1. bare Cu(111), bis(cyclopentadienyl)dimethylhafnium adsorbed on a full inhibitor layer of pyridine (bound by pyridine → C5H4N* + ½ H2; 4.7 per nm²), less one molecule per cell,, 1.48 nm² cell: rev-vdW-DF2//r2SCAN+rVV10 (remark: not checked against measurements) energy change on adsorption of the intact molecule (negative if bound) -0.60 eV
2. disordered RuO2 layer on Ru(0001), with 3.8 OH per nm² (a model of ruthenium's native oxide), carrying the product of O-H* + Mo(NMe2)4 → O-Mo(NMe2)3* + HNMe2, H2 adsorbed, 1.57 nm² cell: RPBE//r2SCAN+rVV10 (remark: not checked against measurements; its electronic state is in doubt; one patch of a glass that a learned potential made; the precursor's own reaction is doubtful) energy change on adsorption of the intact molecule (negative if bound) -0.03 eV
3. monoclinic HfO2(-111) hydroxylated to 2.3 OH/nm² at terminal sites and 2.3 OH/nm² at bridging sites, reaction O-H* + MoO2Cl2 → O-MoO2Cl* + HCl at a full inhibitor layer of (dimethylamino)trimethylsilane (bound by SiMe3(NMe2) + H* → SiC3H9* + C2H7N; 3.1 per nm²), less one molecule per cell,, supercell area 1.31 nm², p_gas = 10 Pa: transition-state theory on ωB97M-V//r2SCAN+rVV10 (remark: not checked against measurements; a lower path may exist; from a constrained structure, not a true saddle; the reference layer relaxed to a lower form; the top may be a constrained point on the way into the layer; with estimated vibrations) Arrhenius activation energy referenced to the adsorbed state at 400 °C 1.85 eV, base-10 logarithm of the unimolecular rate constant from the adsorbed state in s⁻¹ at 400 °C -1.1, log10 of the rate constant of the reverse reaction in s⁻¹ at 400 °C 5.8, log10 of the reaction probability at 400 °C -3.8
4. bare (100) face of TiN, Co(CO)3(NO) adsorbed on a full inhibitor layer of aniline (bound by aniline → C6H6N* + ½ H2; 4.5 per nm²), less one molecule per cell,, in-plane cell area 1.78 nm²: r2SCAN+rVV10 (remark: it binds more strongly between the inhibitors) minimum interatomic distance between C of the adsorbed molecule and H of the inhibitor layer 2.46 Å, height of the precursor Co atom above the topmost heavy atom of the undisturbed layer 0.9 Å, Bader net charge of the adsorbate -0.03 e
5. H-passivated Si(110) with a single H bonded to every outermost Si atom, reaction Si-H* + MoCl5 → Si-Cl* + MoHCl4, supercell area 1.25 nm², p_gas = 10 Pa: transition-state theory on optB88-vdW//r2SCAN+rVV10 (remark: r2SCAN+rVV10 missed its lab check on sticking probabilities) base-10 logarithm of the unimolecular rate constant from the adsorbed state in s⁻¹ at 250 °C 3.7
6. bare W(110) slab, MoO2Cl2 adsorbed on a full inhibitor layer of butanethiol (bound by BuSH → C4H9S* + ½ H2; 6.1 per nm²), in-plane cell area 1.48 nm²: rev-vdW-DF2//r2SCAN+rVV10 (remark: not checked against measurements; it binds more strongly between the inhibitors; the adsorbed precursor is ionized, so this holds only at about one per cell) energy change on adsorption of the intact molecule (negative if bound) -0.65 eV
7. bare Ru(0001), tricarbonyl(trimethylenemethane)ruthenium adsorbed on a full inhibitor layer of benzenethiol (bound by PhSH → C6H5S* + ½ H2; 1.9 per nm²), less one molecule per cell,, 1.57 nm² cell: r2SCAN+rVV10 shortest Ru_mol···Ru_surf contact 2.62 Å, shortest distance from the molecule's C to the surface's Ru 1.96 Å, height of the precursor Ru atom above the topmost heavy atom of the undisturbed layer 0.1 Å, Bader net charge of the adsorbate -1.28 e
8. Co native oxide surface model: wurtzite CoO(0001), 5.7 OH/nm², all bridging, reaction RuCpEt(CO)2 → Ru(C5H5)Et(CO)* + CO (RuCpEt(CO)2 = dicarbonyl(cyclopentadienyl)(ethyl)ruthenium), in-plane cell area 1.40 nm²: rev-vdW-DF2//r2SCAN+rVV10 (remark: not checked against measurements; this method nearly closes the oxide's gap) reaction energy before product desorption, relative to the separated reactants 0.35 eV
9. amorphous Al2O3 with a surface F density of 7.2 nm⁻², MoCl5 adsorbed, supercell area 1.11 nm², p_gas = 10 Pa: transition-state theory on HSE06-D3(BJ)//r2SCAN+rVV10 (remark: not checked against measurements; includes a rearrangement of the surface; one patch of a glass that a learned potential made; the adsorbed molecule has a nearly broken bond; the slab has a lower form) log10(equilibrium coverage) of the molecularly adsorbed species at 250 °C, as a fraction of sites and with reactions neglected 0.0
10. methylated amorphous SiO2 (a model of SiOCH), with 2.8 Si-CH3 and 1.4 OH per nm², (1,3-cyclohexadiene)(methylcyclopentadienyl)iridium adsorbed, 1.45 nm² cell, gas at 10 Pa: transition-state theory on rev-vdW-DF2//r2SCAN+rVV10 (remark: not checked against measurements; one patch of a glass that a learned potential made; the slab may have a lower form) log10(equilibrium coverage) of the molecularly adsorbed species at 250 °C, as a fraction of sites and with reactions neglected -8.1
11. bare Mo(110) slab, reaction Si(NCO)4 → Si(NCO)3* + NCO* at a full inhibitor layer of aniline (bound by aniline → C6H6N* + ½ H2; 2.6 per nm²), less one molecule per cell,, supercell area 1.54 nm², p_gas = 10 Pa: transition-state theory on rev-vdW-DF2//r2SCAN+rVV10 (remark: not checked against measurements; with estimated vibrations) log10 of the rate constant of the reverse reaction in s⁻¹ at 250 °C 12.3, log10 of forward reaction events per site per second at 250 °C, disregarding the reverse reaction 4.2
12. bare cubic TaN(100), distorted, HfCl4 adsorbed on a full inhibitor layer of acetic acid (bound by AcOH → C2H3O2* + ½ H2; 5.2 per nm²), 1.54 nm² cell: transition-state theory on optB88-vdW//r2SCAN+rVV10 (remark: not checked against measurements; its electronic state is in doubt; the ideal slab's distortion is peculiar to this cell; with estimated vibrations) log10[k_des,mol (s⁻¹)] at 150 °C 12.5